Al on Zn's site next to a vacancy of Ga in InGaZnO4 [P2/m] (an ordered alloy) was studied in HSE (remark: Al_Zn–v_Ga(-2) can rearrange into a lower defect; Al_Zn–v_Ga can rearrange into a lower defect; the host may rearrange around v_Ga(0); v_Ga can rearrange into a lower defect), where its pair binding energy for EF at midgap (energy cost of separating the pair) equals 0.95 eV.
CdIn2I2Cl2 [C2/m] was studied in r²SCAN+rVV10, where its calculated monolayer bandgap Eg equals 2.86 eV, its calculated minimum vertical band gap of the free-standing layer equals 3.12 eV and its calculated SOC-included band gap Eg of the monolayer equals 2.77 eV.
A (110) slab of molybdenum tetraphosphide (MoP4) [C2/c] (terminated by a half layer of P over P) was studied in r²SCAN, where its specific surface energy equals 1.34 J m-2.
Within HSE, V_As-mediated P_As diffusion in zinc-blende gallium arsenide [F-43m] (charge state -1) is found to have a 3D migration barrier of 2.39 eV and a highest transition-state energy among solute hops of 2.39 eV.
Within r²SCAN, a small electron polaron in SrZr(PO4)2 [P-1] is found to have a self-trapping energy EST of 0.94 eV, a level depth from the CBM (E_CBM − E) of 2.04 eV, a strain energy of the distorted lattice of 1.10 eV and an activation energy for hopping of 0.36 eV.
A dilute Si solute in Ti3Se4 [C2/m] was studied in r²SCAN (remark: it replaces Se; with a chemical potential of -1.81 eV for the replaced atom), where its solution energy relative to the elemental solute equals 0.61 eV.
Within r²SCAN, Nb2CS MAX phase(0001) (terminated by a half layer of S over Nb) is found to have a work function φ of 5.18 eV.
Within r²SCAN, Cu3O2(0001) [R-3m] (terminated by O over 3 Cu) is found to have an O surface-atom displacement along the outward normal, referenced to the slab center of -0.02 Å.
Sn on Sb's site in orthorhombic Sb2Se3 [Pnma] (site 4c at 0.36 0.25 0.96) was studied in r²SCAN+rVV10 with HSE06 band edges (remark: further charges may be stable), where its ε(−/+) − Ev equals 0.46 eV and its Ec − ε(−/+) equals 0.95 eV.
Within HSE, a substitutionally disordered alloy of (Sc0.65In0.35)2Ge2O7 [C2/m] (remark: The cell didn't keep the structure that is given, since the atoms of one kind of site moved 0.09 Å together, so its values are those of a distorted form) is found to have a calculated Eg of 5.09 eV.
Cl on O's site in NdB3O6 [C2/c] (site 8f at 0.2 0.41 0.5, in the growth that favours it most) was studied in r²SCAN with HSE06 band edges, where its formation energy with the Fermi level at midgap equals 1.93 eV.
A pair made of gallium-site beryllium and gallium-site hafnium in beta-gallium(III) oxide was studied in r²SCAN, where its ε(0/+) − Ev equals -0.01 eV.
thortveitite-type yttrium pyrosilicate(010) (terminated by Y over 2 O) was studied in r²SCAN, where its Y surface-atom displacement along the outward normal, referenced to the slab center equals -0.24 Å.
Within r²SCAN with HSE06 band edges, hydrogen at an interstitial site in Ti2Ru3As2 [R3m] (at the chemical potential limit most favorable to the defect) is found to have a formation energy with the Fermi level at midgap of 1.73 eV.
Within r²SCAN+rVV10 with HSE06 band edges, a hydrogen-site vacancy in C32H28F6N8O4Zn [P-1] (Wyckoff 2i, at 0.15 0.69 0.35 in direct coordinates) (remark: further charges may be stable) is found to have an ε(−/0) − Ev of 3.66 eV and an Ec − ε(−/0) of 1.61 eV.
An oxygen interstitial in HfGe2O6 [C2/c] was studied in r²SCAN with HSE06 band edges (remark: further charges may be stable), where its zero-phonon transition energy for hole capture by the q = -2 defect equals 3.22 eV, its reorganisation energy λ for hole capture by a centre of charge -2 equals 1.26 eV, its average phonon energy for hole capture in charge state -2 equals 44 meV, its lower bound on the Huang–Rhys factor S for hole capture in charge state -2 equals 28.7, its classical activation barrier to radiationless hole capture at a centre of charge -2 equals 0.76 eV and its PL peak position for radiative hole capture by the -2 charge state equals 1.96 eV.
double perovskite Sr2CoNbO6(111) [Fm-3m] (terminated by a half layer of Co over SrO3) was studied in r²SCAN+U, where its specific surface energy equals 1.79 J m-2.
A sulfur-on-antimony antisite in GeSb4S7 [P21/m] (Wyckoff 2e, fractional coordinates (0.84, 0.25, 0.03), defect formation energy minimized over allowed chemical potentials) was studied in r²SCAN+rVV10 with HSE06 band edges, where its formation energy with the Fermi level at midgap equals 1.95 eV.
Within r²SCAN with HSE06 band edges, sulfur-site oxygen in Bi4Cu4S9 [Pnma] (Wyckoff 4c, x = 0.03, y = 0.25, z = 0.88, in the chemical potential limit that most favors the defect) is found to have a defect formation energy ΔHD,q (q = 0, EF = EV) of 0.50 eV, a defect formation energy ΔHD,q (q = -1, EF = EV) of 2.07 eV and a defect formation energy ΔHD,q (q = -2, EF = EV) of 3.30 eV.
The (10-11) surface of Ba2CdB6O12 [R-3] (ending in O over O, from the bulk band edges) was studied in r²SCAN, where its E_vac − E_VBM equals 7.04 eV.
Within r²SCAN, spinel CoRh2S4(110) (terminated by CoRhS2 over S, from the bulk band edges) is found to have an E_vac − E_VBM of 5.65 eV.
Within HSE, Mg on Ga's site in Sr2ScGaS5 [Cmc21] (remark: further charges may be stable) is found to have an ε(−/+) − Ev of 0.40 eV and an Ec − ε(−/+) of 2.53 eV.
Sr4SnO6(11-20) [R-3c] (terminated by 2 Sr over 2 O, from the bulk band edges) was studied in HSE, where its E_vac − E_VBM equals 5.00 eV.
Within r²SCAN, interstitial H next to interstitial H in Si2N2O [Cmc21] is found to have an ε(0/2+) − Ev of 1.02 eV.
N on Se's site in Ag2MgSiSe3S [Cm] (site 4b at 0.11 0.23 0.71, in the growth that favours it most) was studied in r²SCAN with HSE06 band edges, where its formation energy with the Fermi level at midgap equals 2.46 eV.
Within r²SCAN+rVV10, CuAu-I ordered In0.5Ga0.5As(112) (terminated by As over InGa) is found to have an As surface-atom displacement along the outward normal, referenced to the slab center of 0.26 Å.
Within HSE, a vacancy of C next to a vacancy of C in C [Fd-3m] is found to have a M_tot (q = +2) of 0 μB, a M_tot (q = +1) of 1 μB and a M_tot (q = -2) of 0 μB.
Within r²SCAN, the (11-20) surface of CdZn4S5 [P3m1] (ending in CdZn4S5 over CdZn4S5) is found to have a Cd surface-atom displacement along the outward normal, referenced to the slab center of -0.07 Å.
Within HSE, a random alloy of In0.933Bi0.067N [P63mc] is found to have a calculated Eg of 0.66 eV.
Indium-site magnesium in InGaO3 [R-3] was studied in r²SCAN with HSE06 band edges, where its PL FWHM (300 K, electron capture, initial charge 0) equals 0.70 eV.
Interstitial O in BaBi2O6 [P-31m] was studied in r²SCAN with HSE06 band edges, where its ε(3+/4+) − Ev equals 0.07 eV, its Ec − ε(3+/4+) equals 2.75 eV, its ε(0/+) − Ev equals 1.71 eV and its Ec − ε(0/+) equals 1.11 eV.
The (001) surface of Sc7Te [Cmcm] (ending in half a plane of ScTe over Sc) was studied in r²SCAN, where its work function φ equals 3.57 eV.